| formula | symmetry | case | theory | remark | surface energy [J/m2] | measured |
|---|---|---|---|---|---|---|
| Ta | Im-3m, no. 229 | (110) surface, 20.9 Å thick | PBE | - | 2.4 | Ta (bcc, Im-3m): mean surface energy 2.8 J/m² |
| Al2CTe | R3m, no. 160 | (11-20) surface, 3.6 Å thick | PBEsol | - | 0.6 | - |
| stishovite (SiO2) | - | (110) surface, 5.9 Å thick | LDA | doubtful: it includes the strain energy of another functional's geometry | 1.4 | SiO2 (amorphous): mean surface energy 0.259 J/m² (296 K, surface enthalpy, dried precipitated silica gel, heat of solution calorimetry) |
| TiWO4 | Cmmm, no. 65 | (010) surface, 13.7 Å thick | LDA | doubtful: it includes the strain energy of another functional's geometry | 1.0 | - |